Calculated properties

r2SCAN+rVV10 gives the TiN(100) (Fm-3m)/XeF2(101) (I4/mmm) interface (remark: this method failed a lab check: work of separation) a work of separation of 3.67 J/m². r2SCAN+rVV10 predicts that the RuS2(100) (Pa-3)/NaCl(100) (Fm-3m) interface has a work of separation of 0.628 J/m², a shortest distance across of 2.68 Å and an interface dipole of 1.44 eV.